crystal	symmetry	functional	result
CaCoBN	P4/nmm	r2SCAN + spin-orbit coupling	magnetic anisotropy constant 0.80 MJ/m³; magnetic anisotropy energy 0.24 meV per magnetic atom
CoRu	Pmma	r2SCAN + spin-orbit coupling	magnetic anisotropy constant 0.72 MJ/m³; magnetic anisotropy energy 0.11 meV per magnetic atom
VFe$_2$Pd$_5$	Pbam	r2SCAN + spin-orbit coupling	magnetic anisotropy constant 0.14 MJ/m³; magnetic anisotropy energy 0.033 meV per magnetic atom; magnetic anisotropy field 0.68 T; magnetic hardness parameter 0.81; bound on the energy product 53 kJ/m³
ZrCrPt$_6$	P4/mmm	r2SCAN + spin-orbit coupling	magnetic anisotropy constant -0.49 MJ/m³; magnetic anisotropy energy -0.38 meV per magnetic atom
ZrFeNi	Imma	r2SCAN + spin-orbit coupling	magnetic anisotropy constant 0.58 MJ/m³; magnetic anisotropy energy 0.15 meV per magnetic atom
Ni$_5$Zn	Cmmm	r2SCAN + spin-orbit coupling	magnetic anisotropy constant 0.28 MJ/m³; magnetic anisotropy energy 0.023 meV per magnetic atom; magnetic anisotropy field 1.4 T; magnetic hardness parameter 1.17; bound on the energy product 51 kJ/m³
MnPd4Pt	Cmmm	r2SCAN + spin-orbit coupling	magnetic anisotropy constant 3.98 MJ/m³; magnetic anisotropy energy 2.2 meV per magnetic atom; magnetic anisotropy field 13 T; magnetic hardness parameter 2.96; bound on the energy product 114 kJ/m³
MoCo	R-3m	r2SCAN + spin-orbit coupling	magnetic anisotropy constant 0.33 MJ/m³; magnetic anisotropy energy 0.053 meV per magnetic atom; magnetic anisotropy field 1.6 T; magnetic hardness parameter 1.23; bound on the energy product 54 kJ/m³
LuCrB$_4$	Pbam	r2SCAN + spin-orbit coupling	magnetic anisotropy constant 0.049 MJ/m³; magnetic anisotropy energy 0.017 meV per magnetic atom
MnFe$_5$Al$_4$	Pmm2	r2SCAN + spin-orbit coupling	magnetic anisotropy constant 0.12 MJ/m³; magnetic anisotropy energy 0.017 meV per magnetic atom
Co$_2$GaGe	P4/mmm	r2SCAN + spin-orbit coupling	magnetic anisotropy constant 0.018 MJ/m³; magnetic anisotropy energy 0.0026 meV per magnetic atom
Zr2CoN	Cmcm	r2SCAN + spin-orbit coupling	magnetic anisotropy constant 0.014 MJ/m³; magnetic anisotropy energy 0.0049 meV per magnetic atom